First-principles data

Task: estimate the Boltzmann equation in r2SCAN result for ZnInAsTe (R3m).
Answer: fraction of the phonon thermal conductivity carried by interband tunneling at 300 K (r2SCAN BTE) 0.53 %, ratio of maximum to minimum directional lattice thermal conductivity at 300 K from the Boltzmann transport equation with the r2SCAN functional 1.25, 300 K lattice thermal conductivity (LTC) in the lowest-κ direction from r2SCAN Boltzmann transport calculations 10.14 W/m-K, mean ratio of phonon line width to phonon frequency at 300 K (DFT-BTE, r2SCAN) 1.53 % and average lattice thermal conductivity at 300 K (r2SCAN) 11.8 W/m-K

Q: What does r2SCAN+rVV10 give for the paraelectric SrBi$_2$Ta$_2$O$_9$(103) surface (#139)?
A: The E$_{surf}$ is 1.33 J m-2.